DFT results

According to GGA-PBEsol, HfZrNb2O8 [Amm2] has a density of states within about 0.4 eV of the Fermi level of 0.573 states/eV per atom.

At the MS2 level, delta-MoN [P63mc] (+3% uniaxial strain along [0001]) shows a density of states within about 0.4 eV of the Fermi level of 0.425 states/eV per atom.

According to GGA-PBEsol, Al3Pd5 [Pbam, No. 55] ((010) biaxial strain, ε = -1.5%) has a density of states within about 0.4 eV of the Fermi level of 0.295 states/eV per atom, an energy relative to the unstrained cell of 6.219 meV/atom and a mean in-plane stress, positive in tension of -4.762 GPa.

At the GGA-PBEsol level, Ga4Zn [Ccce, No. 68] (fixed AuGa4 cell) shows a density of states within about 0.4 eV of the Fermi level of 0.380 states/eV per atom.

According to WC, Fe13Mn3 [P4/mmm, No. 123] has a density of states within about 0.4 eV of the Fermi level of 1.123 states/eV per atom, a spin polarisation near the Fermi level of 43.13 % and a largest spin moment on one atom of 2.338 μB.

According to GGA-PBEsol, BiCsO8Re2 [P-3m1, No. 164] ((0001) biaxial strain, ε = +1.5%) has a density of states within about 0.4 eV of the Fermi level of 0.488 states/eV per atom, an energy relative to the unstrained cell of 1.256 meV/atom and a mean in-plane stress, positive in tension of 0.694 GPa.

According to DFT-LDA, Ir4In5Ga3 [P-43m] (remark: doubtful) has a density of states within about 0.4 eV of the Fermi level of 0.464 states/eV per atom.

At the GGA-PBE level, ordered NbMoSe1.5Te2.5 [P3m1, No. 156] (remark: doubtful) shows a density of states within about 0.4 eV of the Fermi level of 0.475 states/eV per atom.

According to GGA-PBEsol, Ti6CN5 [P2/m] (-3% uniaxial strain along [010]) has a density of states within about 0.4 eV of the Fermi level of 0.370 states/eV per atom, an energy relative to the unstrained cell of 12.78 meV/atom and a uniaxial stress, positive in tension of -14.61 GPa.

At the RPBE level, Ir2PtCuAl8 [C222] (remark: doubtful: the average over energy may be far from the value at the Fermi level itself, and can even change the other way) shows a density of states within about 0.4 eV of the Fermi level of 0.425 states/eV per atom.

According to DFT-LDA, HfVSe4 [P-3m1] (+2% biaxial strain in the (0001) plane) has a density of states within about 0.4 eV of the Fermi level of 0.515 states/eV per atom, a spin polarisation near the Fermi level of 59.19 % and a largest spin moment on one atom of 1.151 μB.

At the AM05 level, Ir2NbO8W [Pm, No. 6] shows a density of states within about 0.4 eV of the Fermi level of 0.407 states/eV per atom.

According to GGA-PBEsol, ordered Ga2.5Al0.5N2P [P3m1, No. 156] ((0001) biaxial strain, ε = -1.5%) has a density of states within about 0.4 eV of the Fermi level of 0.077 states/eV per atom.

At the r2SCAN meta-GGA level, MoN2Ti [P3m1, No. 156] shows a density of states within about 0.4 eV of the Fermi level of 0.420 states/eV per atom.

At the PBE+D3(BJ) level, CuO [P63/mmc, No. 194] (remark: doubtful) shows a density of states within about 0.4 eV of the Fermi level of 0.940 states/eV per atom.

According to GGA-PBE, LiO4Ti2 spinel ((001) biaxial strain, ε = +3%) has a density of states within about 0.4 eV of the Fermi level of 0.356 states/eV per atom, an energy relative to the unstrained cell of 11.44 meV/atom and a mean in-plane stress, positive in tension of 5.646 GPa.

According to DFT-LDA, CoPt2RuSi8 [P4mm, No. 99] has a density of states within about 0.4 eV of the Fermi level of 0.296 states/eV per atom.

At the PBE+D3(BJ) level, K4Ga4SSe7 [P3m1] shows a density of states within about 0.4 eV of the Fermi level of 0.900 states/eV per atom.

At the GGA-PBEsol level, Ir3O8Rh [Cmmm, No. 65] (+1.12% shear, axes [001] and [010]) shows a density of states within about 0.4 eV of the Fermi level of 0.479 states/eV per atom, an energy relative to the unstrained cell of 0.458 meV/atom and a shear stress of 1.226 GPa.

At the r2SCAN meta-GGA level, Ba3ZrNb2O9 [P4/mmm] shows a density of states within about 0.4 eV of the Fermi level of 0.182 states/eV per atom.

According to GGA-PBEsol, MoSi8Ti3 [C222, No. 21] has a density of states within about 0.4 eV of the Fermi level of 0.320 states/eV per atom.

At the GGA-PBE level, ordered Hf0.5Ti0.5RuO4 [P2/m, No. 10] (+2.4% [100] uniaxial strain, lateral dimensions fixed) (remark: doubtful: the average over energy may be far from the value at the Fermi level itself, and can even change the other way) shows a density of states within about 0.4 eV of the Fermi level of 0.670 states/eV per atom.

According to PBEsol+D3(BJ), NaO [P63/mmc] (remark: doubtful) has a density of states within about 0.4 eV of the Fermi level of 1.730 states/eV per atom.

At the DFT-LDA level, CdO3PbZn [P4mm, No. 99] (external pressure of 6 GPa) shows a density of states within about 0.4 eV of the Fermi level of 0.079 states/eV per atom.

According to RPBE, Co6Ge3LiSi3 [P-6m2, No. 187] (external pressure of 3 GPa) (remark: doubtful: the average over energy may be far from the value at the Fermi level itself, and can even change the other way) has a density of states within about 0.4 eV of the Fermi level of 0.576 states/eV per atom.

According to GGA-PBE, L10 PdAu [P4/mmm] has a density of states within about 0.4 eV of the Fermi level of 0.687 states/eV per atom.

At the GGA-PBE level, SiTa2V3 [P63/mmc, No. 194] ((0001) biaxial strain, ε = +1.5%) shows a density of states within about 0.4 eV of the Fermi level of 1.077 states/eV per atom, an energy relative to the unstrained cell of 6.021 meV/atom and a mean in-plane stress, positive in tension of 3.951 GPa.

According to GGA-PBE, CN2Nb3 [C2/m, No. 12] has a density of states within about 0.4 eV of the Fermi level of 0.435 states/eV per atom.

At the DFT-LDA level, Co2PdNiAs2 [P-62m] (remark: doubtful) shows a density of states within about 0.4 eV of the Fermi level of 0.761 states/eV per atom.

According to rev-vdW-DF2, CGe2Si9 [P3m1, No. 156] has a density of states within about 0.4 eV of the Fermi level of 0.059 states/eV per atom.

At the LAK level, Pb5HgSe5Te [P3m1] shows a density of states within about 0.4 eV of the Fermi level of 0.043 states/eV per atom.

According to DFT-LDA, ordered Bi2Se0.5S0.5 [P-3m1, No. 164] has a density of states within about 0.4 eV of the Fermi level of 0.425 states/eV per atom.